{"compound": "rock-salt PbSe", "space_group": "Fm-3m", "method": "r2SCAN+rVV10", "shear modulus μ [GPa]": 30.6, "elastic modulus [GPa]": 77.3, "Poisson's ratio ν": 0.26, "D_calc [g/cm3]": 8.22, "incompressibility K [GPa]": 54.6, "universal anisotropy index A^U": 2.2, "experimental value": "shear modulus 25.3 GPa (rock salt, ultrasonic sound velocity), Young's modulus 64.3 GPa (polycrystal, resonant ultrasound spectroscopy), Poisson's ratio 0.29 (rock salt, ultrasonic sound velocity), density 8275 kg/m³ (halite), bulk modulus 54 GPa (cubic, from single-crystal elastic constants)"}
{"compound": "Ba3La2Cr2Ti3O15", "space_group": "Cmmm", "method": "r2SCAN+U", "VB1–VB2 splitting in the spin channel of the VBM [eV]": 0.00}
{"compound": "Sr5Ge2Te2", "space_group": "Cmce", "method": "r2SCAN+rVV10 shifted to the HSE06 gap", "a-axis refractive index at 589 nm": 3.80, "refractive index along the b axis at 589 nm": 3.72, "c-axis refractive index at 589 nm": 4.11}
{"compound": "K2Tl3InI6", "space_group": "C2/m", "method": "r2SCAN+rVV10", "energy above the ground-state hull [meV atom⁻¹]": 24, "cohesion energy [eV per atom]": 2.68, "D_calc [g/cm3]": 5.14, "heat of formation with spin-orbit effects included [eV per atom]": -0.939}